Computed values

Task: estimate the r2SCAN+rVV10 result for Se(Sb) (site 2 of 2) in GaAlPSb in Pm (1 in 8).
Answer: calculated widest gap near the Fermi level 0.744 eV and calculated gap between filled and empty levels 0.000 eV

Q: What does HSE06 hybrid DFT give for the (100) surface plane of FePt4Ni3 in I4/mmm (9.5 Å film)?
A: The calculated band gap is 0.00 eV.

Task: estimate the HSE06 hybrid DFT result for the (001) surface plane of SrRhAs in P2_13 (9.7 Å film).
Answer: density of states within about 0.2 eV of the Fermi level 0.272 states/eV per atom

Task: estimate the r2SCAN+D3(BJ)-ATM result for neutral V(Ti) in ordered Zr0.5Ti1.5C in P-3m1 (36-atom cell, from the pure elements).
Answer: defect formation energy 4.58 eV

Q: What does HSE06 hybrid DFT give for Zn(In) (next to 1 As and 3 Sb) in InAl2As2Sb in P3m1 (1 in 8)?
A: The calculated gap between filled and empty levels is 0.000 eV.

Q: What does HSE06 hybrid DFT give for ScVAs2O8 in C2/m?
A: The net moment is 0.17 μB per atom.

Q: What does GGA-PBEsol give for S(F) in a sheet of uranium difluoride dioxide (UO2F2) (1 in 14)?
A: The net spin moment of the cell is 1 μB and the largest spin moment on one atom is 0.589 μB.

Q: What does MS-PBEl give for the (110) surface plane of Hf3Cu in P4/mmm (11.0 Å film)?
A: The calculated band gap is 0.00 eV.

Task: estimate the r2SCAN meta-GGA result for CoCuAl4 in P3m1.
Answer: density of states within about 0.4 eV of the Fermi level 0.401 states/eV per atom, spin polarisation near the Fermi level -21.74 % and largest spin moment on one atom 1.028 μB

Task: estimate the r2SCAN meta-GGA result for the (111) surface of MnIr3 in Pm-3m (4.4 Å film).
Answer: mean distance to the nearest neighbour 2.616 Å, distance between the film's outermost nuclei 2.607 Å and shortest distance between two atoms 2.584 Å

Q: What does r2SCAN meta-GGA give for neutral N(i) in Ta3VN4 in P-6m2 (32-atom cell)?
A: The largest shift of a host atom is 0.571 Å.

Task: estimate the r2SCAN+rVV10 result for a 2D sheet of MnTe2S6 in C2/m (2 layers).
Answer: largest spin moment on one atom 3.045 μB

Q: What does HSE06 hybrid DFT give for the (001) surface plane of NbCoSi in P4/nmm (12.3 Å film)?
A: The work function is 3.37 eV.

Task: estimate the r2SCAN meta-GGA result for Zr(Ga) in spinel zinc gallium oxide in Fd-3m (1 in 8).
Answer: lattice constant a 8.462 Å, mean distance from the doped site to its 6 nearest neighbours 2.103 Å and change in volume per atom 4.897 %

Task: estimate the GGA-PBEsol result for Ru(Ti) in Ruddlesden-Popper distrontium titanate (1 in 5).
Answer: substitution energy 6.62 eV

Task: estimate the TASK result for the (100) surface plane of In3Ga2PSb4 in Imm2 (8.8 Å film).
Answer: calculated band gap 1.16 eV

Q: What does r2SCAN meta-GGA give for neutral Co(Y) in YCoBN in P4/nmm (32-atom cell)?
A: The mean outward shift of the defect site's first shell of neighbours is 0.031 Å and the largest shift of a host atom is 0.087 Å.

Task: estimate the r2SCAN meta-GGA result for diamond-cubic Ge in Fd-3m.
Answer: lattice constant a 5.677 Å, density 5.275 g/cm³, mean distance to the nearest neighbour 2.458 Å and mean distance from Ge to its 4 nearest neighbours 2.458 Å
Experiment gives it a = 5.657 Å (fcc lattice) and a density of 5.32 g/cm³ (α).

Task: estimate the HSE06 hybrid DFT result for Ge substituting for Al (site 1 of 7) in MoAl4 in Cm (1 in 24).
Answer: density of states within about 0.4 eV of the Fermi level 0.197 states/eV per atom

Task: estimate the r2SCAN+rVV10+SOC result for Ta3Al in Cmcm (remark: doubtful: it includes the strain energy of another functional's geometry).
Answer: energy of formation -0.19 eV per atom
As measured, Ta3Al (phase not stated) has a formation enthalpy of -37.2 kJ/mol (298 K, Knudsen effusion mass spectrometry).

Task: estimate the r2SCAN+rVV10 result for the (10-10) surface plane of HfCoAl in P-62m (5.9 Å film).
Answer: work function 3.71 eV

Task: estimate the r2SCAN meta-GGA result for the (11-20) surface plane of Sr2PtNiO6 in R-3 (5.6 Å film).
Answer: mean distance to the nearest neighbour 1.981 Å, distance between the film's outermost nuclei 5.104 Å and shortest distance between two atoms 1.738 Å

Task: estimate the r2SCAN meta-GGA result for Cu(Ni) (next to 8 Fe and 4 Ni) in Fe3PtNi3 in I4mm (1 in 15).
Answer: density of states within about 0.4 eV of the Fermi level 0.856 states/eV per atom, spin polarisation near the Fermi level -62.20 %, net spin moment of the cell 54.16 μB and largest spin moment on one atom 2.984 μB

Q: What does r2SCAN meta-GGA give for Ta(Cd) in wurtz-stannite Ag2CdSiS4 (1 in 4)?
A: The net spin moment of the cell is 0.926 μB and the largest spin moment on one atom is 0.270 μB.

Q: What does r2SCAN meta-GGA give for the (010) surface plane of Ge2Bi2Se5 in Cm (8.6 Å film)?
A: The electron affinity is 4.34 eV.

Task: estimate the HSE06 hybrid DFT result for a (11-20) film of BaMgAu2 (about 14 Å thick (on the ordered crystal's own axes)).
Answer: calculated band gap 0.00 eV

Task: estimate the PET-OMat-S (machine-learned potential) result for Pd3AuIn in Cmcm.
Answer: volume 17.3 Å³ per atom

Task: estimate the DFT-LDA result for neutral V(Zr) (site 2 of 2) in ordered Zr0.75Ti0.25N in P-1 (32-atom cell).
Answer: density of states within about 0.4 eV of the Fermi level 0.312 states/eV per atom

Task: estimate the GGA-PBEsol result for ordered Ge0.75Si0.25 in P2_1/m.
Answer: energy of formation 0.02 eV per atom

Task: estimate the HSE06 hybrid DFT result for neutral In(Te) (site 2 of 4) in In4GaTe4Se in Imm2 (30-atom cell).
Answer: density of states within about 0.4 eV of the Fermi level 0.316 states/eV per atom

Q: What does vdW-DF2 give for the (110) surface plane of SrGaSb in Pnma (8.3 Å film)?
A: The work function is 3.75 eV.

Task: estimate the r2SCAN meta-GGA result for neutral Ni(S) in Ta3NiS6 in P6_322 (40-atom cell).
Answer: mean outward shift of the defect site's first shell of neighbours -0.036 Å and largest shift of a host atom 0.166 Å